We ran HSE06 + spin-orbit coupling on free holes in tetragonal Ba3 F2 In2 O5 in I4/mmm and found that its Seebeck coefficient (1e+18 cm⁻³ doping, 300 K) is 563 μV/K, its Seebeck coefficient (1e+19 cm⁻³ doping, 300 K) is 365 μV/K, its Seebeck coefficient (1e+20 cm⁻³ doping, 300 K) is 168 μV/K and its Seebeck coefficient (1e+21 cm⁻³ doping, 300 K) is 26 μV/K. We ran r2SCAN + spin-orbit coupling on CB electrons in orthorhombic yttrium bismuth oxide Y3BiO6 in Cmc21 and found that its Seebeck coefficient (1e+18 cm⁻³ doping, 300 K) is -508 μV/K, its Seebeck coefficient (1e+19 cm⁻³ doping, 300 K) is -313 μV/K, its Seebeck coefficient (1e+20 cm⁻³ doping, 300 K) is -137 μV/K and its Seebeck coefficient (1e+21 cm⁻³ doping, 300 K) is -38 μV/K.